Simulation summary

compound  space group  case  theory  remark  calculated band-gap energy [eV]  expt.
lithium zinc arsenide  P4/nmm  -  HSE06  -  1.44  LiZnAs (F-43m): band gap = 1.51 eV
Si7AsH7  P1  -  HSE06  -  2.59  -
sodium alanate  I-4  -  PBEsol  -  4.23  -
MgCoAs  P4/nmm  -  r2SCAN  -  0.00  -
cesium hexafluoroaurate  R-3  -  HSE06 with spin-orbit coupling  -  4.42  -
Ho3Sc  Pm-3m  no spin  r2SCAN  4f levels left out  0.00  -
NaIrS2  R3m  -  HSE06  -  2.01  -
Ba7Ca  Im-3m  -  r2SCAN  -  0.00  -
CoPdBe2  P4/mmm  -  r2SCAN  -  0.00  -
strontium hydride iodide  P4/nmm  -  G0W0 with spin-orbit coupling  -  5.09  -
rhombohedral LaAlO3  R-3c  start: r²SCAN  GW (G0W0@r²SCAN)  -  6.05  band gap = 5.6 eV (perovskite)
delafossite CuInO2  R-3m  -  HSE06  -  1.71  -